Calculated properties

Within r2SCAN, Hf5Hg2B8 (P-3m1) is found to have a calculated density of 12.60 g/cm3, an energy relative to competing phases of 4 meV atom⁻¹, a cohesive energy (E_coh) of 6.35 eV per atom and a N(EF) of 0.11 per eV per atom.
Sc₂TaS₆ (P3̄1m, trigonal) was studied in r²SCAN+D4, where its calculated density equals 4.02 g/cm3, its energy relative to competing phases equals 113 meV atom⁻¹ and its N(EF) equals 0.39 per eV per atom.
TiBeC (P6₃/mmc, hexagonal) was studied in r2SCAN, where its calculated density equals 4.42 g/cm3, its cohesive energy (E_coh) equals 5.99 eV per atom and its N(EF) equals 0.147 per eV per atom.
Within r2SCAN, Si₂As₂H₇ (P2₁/c, monoclinic) is found to have a calculated density of 1.98 g/cm3, an energy relative to competing phases of 68 meV atom⁻¹ and a cohesive energy (E_coh) of 2.83 eV per atom.
NaAcMg₄Zn₁₂N₁₂ (R3, rhombohedral) was studied in r²SCANh, where its calculated density equals 6.08 g/cm3 and its energy relative to competing phases equals 48 meV atom⁻¹.
Within r2SCAN, CaY4N4 (P2/m) is found to have a calculated density of 4.96 g/cm3, an energy relative to competing phases of 101 meV atom⁻¹, a cohesive energy (E_coh) of 5.83 eV per atom and a N(EF) of 0.16 per eV per atom.
Within r2SCAN, Mg3Mo2F12 (P-421m) is found to have a calculated density of 3.87 g/cm3, an energy relative to competing phases of 42 meV atom⁻¹ and a cohesive energy (E_coh) of 4.79 eV per atom.
LaGa₂ (P6/mmm, hexagonal) was studied in r2SCAN, where its calculated density equals 6.44 g/cm3, its energy relative to competing phases equals -73 meV atom⁻¹, its cohesive energy (E_coh) equals 4.02 eV per atom and its N(EF) equals 0.45 per eV per atom.
Zr4As5 (P-3m1) was studied in r2SCAN, where its calculated density equals 6.27 g/cm3, its energy relative to competing phases equals 104 meV atom⁻¹, its cohesive energy (E_coh) equals 5.23 eV per atom and its N(EF) equals 0.34 per eV per atom.
Within r2SCAN, Al₂W₃N₆ (P6₃/mcm, hexagonal) is found to have a calculated density of 10.71 g/cm3 and a cohesive energy (E_coh) of 6.41 eV per atom.
Within PBEsol, Ti₇Ta₂Sn₂C₆As₂ (P2/m, monoclinic) is found to have a calculated density of 7.56 g/cm3, an energy relative to competing phases of 32 meV atom⁻¹ and a N(EF) of 0.42 per eV per atom.
BaRu2Ga6 (I4/mmm) was studied in r2SCAN, where its calculated density equals 7.66 g/cm3, its energy relative to competing phases equals 123 meV atom⁻¹, its cohesive energy (E_coh) equals 3.88 eV per atom and its N(EF) equals 0.36 per eV per atom.
SrIrZn (Cmcm, orthorhombic) was studied in r2SCAN, where its calculated density equals 9.02 g/cm3, its energy relative to competing phases equals 61 meV atom⁻¹, its cohesive energy (E_coh) equals 3.78 eV per atom and its N(EF) equals 0.45 per eV per atom.
LiBO2 (P21/c) was studied in r2SCAN, where its calculated density equals 2.24 g/cm3, its energy relative to competing phases equals 16 meV atom⁻¹ and its cohesive energy (E_coh) equals 5.91 eV per atom. Experiment gives it a density of 2.223 g/cm³ (298 K).
RbHf₃TiN₅ (R3̄m, rhombohedral) was studied in r2SCAN, where its calculated density equals 9.57 g/cm3, its energy relative to competing phases equals 44 meV atom⁻¹, its cohesive energy (E_coh) equals 6.51 eV per atom and its N(EF) equals 0.20 per eV per atom.
YAl₂Si₂ (P3̄m1, trigonal) was studied in r2SCAN, where its calculated density equals 3.30 g/cm3, its energy relative to competing phases equals -12 meV atom⁻¹, its cohesive energy (E_coh) equals 4.54 eV per atom and its N(EF) equals 0.31 per eV per atom.
Mg₃Pt₂Zn (Fd3̄m, cubic) (no spin) was studied in r2SCAN, where its calculated density equals 8.54 g/cm3, its cohesive energy (E_coh) equals 3.70 eV per atom and its N(EF) equals 0.314 per eV per atom.
NiPt₃ (R3̄m, rhombohedral) was studied in r2SCAN, where its calculated density equals 18.54 g/cm3, its energy relative to competing phases equals 3 meV atom⁻¹, its cohesive energy (E_coh) equals 5.52 eV per atom and its N(EF) equals 0.84 per eV per atom.
CuTcO₄ (P2₁/c, monoclinic) was studied in r2SCAN, where its calculated density equals 5.91 g/cm3, its energy relative to competing phases equals 99 meV atom⁻¹ and its cohesive energy (E_coh) equals 4.77 eV per atom.
Within r²SCAN+rVV10, Nb₅S₈F₂ (R3m, rhombohedral) is found to have a calculated density of 4.23 g/cm3, an energy relative to competing phases of 43 meV atom⁻¹, a cohesive energy (E_coh) of 5.61 eV per atom and a N(EF) of 0.19 per eV per atom.
Within r2SCAN, Hf₃MnHg₂ (P4/nmm, tetragonal) is found to have a calculated density of 13.62 g/cm3, an energy relative to competing phases of 47 meV atom⁻¹, a cohesive energy (E_coh) of 3.98 eV per atom and a N(EF) of 0.64 per eV per atom.
Within r2SCAN, BiIn₂O₃F₃ (P2₁/c, monoclinic) is found to have a calculated density of 7.47 g/cm3, an energy relative to competing phases of 33 meV atom⁻¹ and a cohesive energy (E_coh) of 4.19 eV per atom.
Within r²SCAN+D4, Bi₂Te₃ (P3̄c1, trigonal) is found to have a calculated density of 7.19 g/cm3 and an energy relative to competing phases of 13 meV atom⁻¹. In the lab, Bi2Te3 (tellurobismuthite, R-3m) shows a density of 7.815 g/cm³.
Within r2SCAN, MoCrAl₃Si (P2/c, monoclinic) is found to have a calculated density of 4.92 g/cm3, an energy relative to competing phases of 95 meV atom⁻¹, a cohesive energy (E_coh) of 4.33 eV per atom and a N(EF) of 0.28 per eV per atom.